MVS gives TiNbPdZn [P4mm] a density of electronic states g(E) within roughly 0.2 eV on either side of the Fermi level of 0.783 states/eV per atom and a mean Fermi speed of 2.605 10⁵ m/s.
PBEsol predicts that RbK₄F₅ [C2/m, monoclinic] has an electron band mass of 0.52 m_e.
r²SCAN+SOC predicts that a neutral Ti vacancy (site 2 of 3) in ZrTi3Pt4Si4 [Pm] (24-atom cell, from the pure elements) (remark: doubtful: it includes the strain energy of another functional's geometry) has a ΔEf of 3.10 eV.
HSE06 predicts that substitutional Al on the Sn site (Al_Sn) (5-fold site) in Ba₂Ag₄InSn₃ [C222, orthorhombic] (substituted fraction x = 1/9) has a density of electronic states g(E) within roughly 0.4 eV on either side of the Fermi level of 0.440 states/eV per atom.